Simulation summary

Q: What does r²SCAN+rVV10 give for the (11-20) surface of TaRuGe (P-6m2) (10.6 Å film)?
A: The vacuum work function is 4.63 eV.

Task: estimate the HSE result for a (10-10)-oriented Ti3ZnN surface (No. 194) (14.7 Å film).
Answer: vacuum work function 4.32 eV

Q: What does MS1 give for the (001) surface of SrPtGe (P213) (6.6 Å film)?
A: The vacuum work function is 3.25 eV.

Task: estimate the OFR2 result for a (110)-oriented MgZrZn2 surface (No. 123) (10.9 Å film).
Answer: vacuum work function 3.80 eV

Task: estimate the GGA-PBEsol result for Fe on the Mn site (FeMn) in a sheet of Mn2CoO6 (25% Fe) (remark: not the ground state; doubtful: the cells may be in different spin or electronic states, so their differences needn't come from the stated change).
Answer: vacuum work function 7.35 eV

Q: What does GGA-PBEsol give for a (11-20)-oriented Sr2RhZn surface (No. 160) (8.6 Å film)?
A: The vacuum work function is 2.81 eV.

Task: estimate the r²SCAN+SOC result for the (100) surface of TaNb3C2 (Pmn21) (9.2 Å film).
Answer: vacuum work function 3.38 eV

Task: estimate the HSE12 result for a thin (010)-oriented layer of NbPd2 (about 10 Å thick).
Answer: vacuum work function 4.23 eV

Task: estimate the GGA-PBEsol result for a (010)-oriented Au7Ag5 surface (No. 12) (13.0 Å film).
Answer: vacuum work function 4.83 eV

Task: estimate the HSE result for the (110) surface of TiNiCuAl (F-43m) (6.2 Å film).
Answer: vacuum work function 4.30 eV

Q: What does HSE give for the neutral Si vacancy (VSi) (next to 2 Si and 2 Te) in a sheet of Si2Te (24-atom cell) (remark: doubtful)?
A: The vacuum work function is 4.18 eV.

Task: estimate the r²SCAN+rVV10 result for the (100) surface of Y2Ni2Cu3 (C2/m) (4.4 Å film).
Answer: vacuum work function 3.06 eV